DFT results

ZnSb2 (space group P4_32_12, #96) | DFT-HSE06 | computed largest energy gap near the Fermi level: 1.357 eV | computed electronic gap between occupied and empty levels: 1.357 eV